DFT results

When an O atom (bonded to 3 In and 1 Zn; 3.98 Å from the defect) at interstitial H (charge +1; as a hydroxyl; nearest metals Zn at 2.4 Å, Zn at 2.6 Å, Zn at 2.8 Å, Ga at 2.9 Å and In at 3.0 Å) in amorphous multicomponent oxide with In, Ga and Zn cations in a mole ratio of 1:1:2 is calculated with HSE06 on r2SCAN geometries (remark: such values missed their lab check; a learned potential made the glass; includes a lasting rearrangement of the glass), the nuclear quadrupole coupling constant C_Q of ¹⁷O is 1.84 MHz.
When the band of the Si-O stretch of OH bonded to Ru and Si (one mode per cell) at the reacting site before the step O-Ru(EtCp)* + N2H4 → O-Ru(NHNH2)* + EtCpH (earlier: Ru(EtCp)(dmpd) binds at O-H and loses dmpd as Hdmpd; dmpd = 2,4-dimethylpentadienyl) on hydroxylated (101) face of α-cristobalite SiO2 with 4.9 OH nm⁻² present as single silanols (1.6 nm² surface cell) is calculated with rev-vdW-DF2, the mean bond length ⟨r⟩ of the stretching bonds is 1.673 Å.
We ran DD-r2SCAN on the point defect Mo(Ga) in GaP (gallium phosphide) (total spin moment of 1 μB in the 0 charge state and 0 μB in the -1 charge state) (remark: such values missed their lab check) and found that its relaxation energy in charge state 0, from the equilibrium geometry of charge state -1 is 0.09 eV, its Huang–Rhys factor S for relaxation in charge state 0 from the geometry of charge state -1 is 3.1, its effective mode energy in charge state 0, one-dimensional 0/-1 configuration coordinate is 24 meV, its relaxation energy in charge state -1, from the equilibrium geometry of charge state 0 is 0.09 eV, its Huang–Rhys factor S for relaxation in charge state -1 from the geometry of charge state 0 is 3.0 and its effective mode energy in charge state -1, one-dimensional 0/-1 configuration coordinate is 24 meV.
When an ordered monolayer of the phosphonic acid C6H6F9O3P (R-PO(OH)2 → RPO3H* + ½ H2, R = 1H,1H,2H,2H-perfluorohexyl) on bare Co(0001) (2.72 molecules per nm², 1 per cell) is calculated with rev-vdW-DF2 (remark: not checked against measurements; uncertain by about 0.2 μB), the change in spin moment of the ferromagnetic slab upon adsorption is 0.0 μB per molecule.
We ran r2SCAN+rVV10 on an isolated slab with 8 metal-atom layers built from bulk P42/nmc ZrO2 in the (110) orientation (2 O removed from each face of the 26 Å² slab cell with 2 F added for each one, indexed using cell edges of 3.6, 3.6 and 5.2 Å) (remark: not checked against measurements; the bare film is only metastable; it may have no barrier to the lower form; only metastable) and found that its surface reaction energy for HF on the bare film, per O swapped for 2 F with H2O eliminated (negative if downhill) is -2.776 eV and its IP − IP_bare (each from the bulk valence band edge and averaged over both faces) is 0.08 eV.
We ran RPBE on the (Ga(Ni)–V(Ni)) defect complex in Ni (nickel) (in the lowest-energy configuration along its migration path) and found that its on-site magnetic moment of the solute is -0.1 μ_B and its defect-induced magnetic moment change ΔM is -2.7 μ_B.
We ran rev-vdW-DF2 on an ordered monolayer of the phosphonic acid C18H39O3P (R-PO(OH)2 → RPO3H* + ½ H2, R = octadecyl) on bare NiAl(110) surface (Γ = 4.33 molecules nm⁻², 1/cell) (remark: this kind of calculation missed its lab check; such changes were mostly too negative) and found that its work function difference (coated minus uncoated) is -1.92 eV.
When the reaction P-O + CH3OH → P-OCH3 + H-O of one molecule with one P-O bond in phosphosilicate glass with one P to eight Si (modelled as Si32P4O74) (at one 1.56 Å bond picked as typical, with the attacked P bonded to 4 O, and the leaving O to 1 P and 1 Si at an angle of 124° to the bond) is calculated with r2SCAN+rVV10 (remark: this method missed its lab check on reaction energies; the glass is a bond-switching model; the search may have missed a lower form), the reaction energy relative to the gas-phase molecule and the pristine glass (negative = exothermic) is 1.23 eV.
When NO(ads) on Rh(111) precovered with cyclopentadienyl (Cp) groups at 1.9 per nm² (supercell area of 1.57 nm²) is calculated with rev-vdW-DF2, the Bader net charge Q_ads is -0.59 e, the ΔΦ_ads is 0.17 eV and the ω_max of the adsorbate (harmonic) is 1404 1/cm.
We ran r2SCAN + transition-state theory on oxygen vacancy in 10:1:1 amorphous In-Ga-Zn oxide (In:Ga:Zn cation ratio) (sample mean) (remark: a learned potential made the glass; not checked against measurements) and found that its base-10 logarithm of the defect diffusivity in cm²/s at 100 °C, Fermi energy at the conduction band edge, with trapping at charge 0 is -18.9, its base-10 logarithm of the defect diffusivity in cm²/s at 200 °C, Fermi energy at the conduction band edge, with trapping at charge 0 is -15.3 and its base-10 logarithm of the defect diffusivity in cm²/s at 300 °C, Fermi energy at the conduction band edge, with trapping at charge 0 is -13.0.
We ran r2SCAN-D4/SMD//B3LYP-D4 on the aqueous cleavage of the Al-N bond of Al(OH)2(H2O)-NHAl(OH)2(H2O) (a cluster model of AlN) by water (3 further explicit waters, in pure water, hydrolysis) (remark: this method missed its lab check; the metal has fewer neighbors than in many solids, so may react far more easily than its film; the metal may hold too few waters; ωB97M-V's barriers on metals are below measured ones; forms with a further bridge, which can be much lower, were left out) and found that its activation free energy at 25 °C (largest rise from the reactants or any earlier minimum) is 51.2 kJ mol⁻¹ and its log₁₀(k_TST/s⁻¹) per bond (pure H₂O, 25 °C) is 3.8.
When an O atom (of a hydroxyl; neighbours Ga at 1.84 Å (which has 4 O), In at 2.11 Å (6 O); H at 1.002 Å; 1.0 Å from the defect) at an O vacancy holding two H (charge +2; as one H on metal and a hydroxyl; the missing O was bonded to 1 In, 1 Ga and 1 Zn; nearest metals Zn at 1.9 Å, Ga at 2.1 Å, In at 2.9 Å, Ga at 3.3 Å and Ga at 3.3 Å) in amorphous multicomponent oxide with In, Ga and Zn cations in a mole ratio of 1:2:1 is calculated with HSE06 ΔSCF on r2SCAN geometries (remark: a learned potential made the glass; without the cell's charged background, about 0.2 eV higher per unit of positive charge), the XPS chemical shift ΔEb of the O 1s level relative to its mean in the defect-free film is 1.40 eV.